With PBEsol, we obtain for Pd2GeSi (P21) a formation energy of -0.43 eV per atom.

Calculations on the (010) surface of CsRbSiBrI5 (Imm2) (15.9 Å film) with MS2 (remark: doubtful: it includes the strain energy of another functional's geometry) yield a surface energy of 0.08 J/m².